First-principles data

Crystal; Space group; Case; Functional; Remark; Result
HfZr2TiO8; Pm; +1.2% uniaxial strain along [100]; PBE+U; -; directional harmonic mean hole mass ⟨1/mh*⟩⁻¹ 2.774 m₀
In3O4Cl; P4/mmm, #123; -; r²SCAN; doubtful: so small a gap may close between the k-points; calculated energy band gap 0.07 eV